{"formula": "wurtzite MgTe", "case": "(0001)-plane biaxial strain: -1.2%", "experiment": "unstrained MgTe (β, wurtzite, P63mc): band gap 3.49 eV (direct)", "xc": "GW (G0W0@PBEsol)", "theoretical smallest direct gap [eV]": 3.708}
{"formula": "orthorhombic Co4HfZrSi4", "sg": "Cmmm", "xc": "PET-OMat-S (machine-learned potential)", "energy of formation [eV per atom]": -0.78}
{"formula": "monoclinic Ag6STeCl2", "sg": "C2", "xc": "DFT-PBE", "energy of formation [eV per atom]": -0.20}
{"formula": "chalcopyrite AgInSe2", "case": "(001)-plane biaxial strain: +1%", "xc": "PET-OMat-S (machine-learned potential)", "energy relative to the unstrained cell [meV/atom]": 0.720, "mean in-plane stress, positive in tension [GPa]": 0.403}
{"formula": "Sb4SeTe5", "sg": "Cm", "case": "at 1 GPa", "xc": "DFT (LDA)", "remark": "doubtful: the gap is so narrow that the bands may be crossed or inverted", "theoretical band gap [eV]": 0.02}
{"formula": "W2Hf2SeSTe6", "sg": "Pm", "xc": "DFT (LDA)", "theoretical band gap [eV]": 0.00}
{"formula": "monoclinic In2ScAlN4", "sg": "Cm", "case": "in the In2GaAlN4 lattice", "xc": "vdW-DF2", "hole mass (harmonic mean over directions) [m_e]": 1.721}
{"formula": "Ni2Cu2N", "sg": "P4/mmm", "xc": "SevenNet-0 (machine-learned potential)", "remark": "without LO-TO splitting", "top optical phonon [cm⁻¹]": 719}
{"formula": "tetragonal NaTaSO2", "sg": "P4/mmm", "case": "(110)-plane biaxial strain: +1%", "xc": "MACE-MPA-0+D3(BJ) (machine-learned potential)", "volume [Å³ per atom]": 15.7}
{"formula": "rhombohedral NiMn2SnO6", "sg": "R3", "case": "(0001)-plane biaxial strain: +3%", "xc": "HSE03", "theoretical band gap [eV]": 0.59}
{"formula": "tetragonal ZrO2", "sg": "P4_2/nmc", "experiment": "band gap 5.8 eV (tetragonal)", "xc": "MS2", "theoretical band gap [eV]": 4.42}
{"formula": "orthorhombic In2Ga3P4As", "sg": "Imm2", "case": "(010)-plane biaxial strain: -1.6%", "xc": "revPBE", "hole mass (harmonic mean over directions) [m_e]": 0.173}